| crystal | space group | system | method | remark | total energy minus that of the Pm configuration in which 46% of pairs are unlike [meV/atom] |
|---|---|---|---|---|---|
| HfTiZr2O2 | Pm | Pm order with 62% unlike pairs | MACE-MPA-0 (machine-learned potential) | - | 1.649 |
| As$_{2}$Br$_{2}$SeTe | P1 | - | r2SCAN+D3(BJ) | doubtful: it includes the strain energy of another functional's geometry | 89.64 |
| Al$_{2}$N$_{4}$SnZn | Cm | - | AM05+U | doubtful: it includes the strain energy of another functional's geometry | -22.00 |
| CdHgTe$_{4}$Zn$_{2}$ | Pmm2 | Pm order with 62% unlike pairs | HSE | - | 1.069 |